Simulation summary

Task: estimate the r2SCAN result for 4H-SiC (+3% uniaxial strain along [0001]).
Answer: low-frequency dielectric constant 10.1
Measurements on unstrained SiC (4H, P63mc) find a static permittivity of 9.7 (300 K).

Q: What does PBEsol give for κ-AlFe3C?
A: The softest optical mode frequency at q = 0 (negative if unstable) is 170.2 cm^-1.

Task: estimate the r2SCAN result for a 2D form of PbO (+1.2% uniaxial strain in its plane, at right angles to a shortest lattice vector).
Answer: in-plane lateral strain -0.305 %

Q: What does PBE0@PBE give for a 2D form of ZrHfS4 (+3% uniaxial strain in its plane, at right angles to a shortest lattice vector)?
A: The calculated direct band gap is 2.929 eV.

Q: What does r2SCAN give for CsCl-type CsBr [Pm-3m] (remark: doubtful)?
A: The hole effective mass (harmonic mean over directions) is 1.336 m0.

Task: estimate the PBE+D3(BJ) result for Mg3SeTe2 [No. 156].
Answer: calculated direct band gap 1.941 eV

Task: estimate the PBEsol result for NbTa3O10 [No. 6] (+2% biaxial strain in the (001) plane, other dimensions held).
Answer: energy relative to the unstrained structure 13.04 meV atom⁻¹ and average in-plane stress (σ_xx + σ_yy)/2 (tensile > 0) 7.630 GPa

Q: What does PBE+D3(BJ) give for Al2In4P5Sb [No. 6] (-1.5% uniaxial strain along [001])?
A: The electron effective mass is 0.09 m0.

Q: What does PBE+U give for cubic TiSrO3 [No. 221]?
A: The calculated band-gap energy is 2.29 eV.
Experiment gives it a band gap of 3.2 eV (298 K).

Task: estimate the HSE06+D3(BJ)-ATM result for LaAsO4 [No. 141] (at 12 GPa).
Answer: calculated band-gap energy 6.34 eV

Q: What does vdW-DF-C09 give for SnZrPb2O6 [No. 99]?
A: The volume is 14.3 Å³ per atom.

Task: estimate the PBE result for In4Pd10Mn5Sb [No. 166].
Answer: cell length a 4.541 Å and c lattice constant 55.64 Å

Task: estimate the Stillinger-Weber (force field) result for Hg3Cd2S3Se2 [No. 160] (remark: without LO-TO splitting).
Answer: ω_max(Γ) 358 cm^-1

Task: estimate the PBE result for ilmenite CdTiO3 [R-3] (remark: doubtful).
Answer: hole effective mass (harmonic mean over directions) 1.666 m0

Q: What does PET-OMAD-S (machine-learned potential) give for InYSr2Te5 [No. 36]?
A: The softest optical mode frequency at q = 0 (negative if unstable) is 31.37 cm^-1.

Q: What does MS2 give for Al5C3N [No. 194] (+1% uniaxial strain along [0001])?
A: The electron effective mass is 0.35 m0.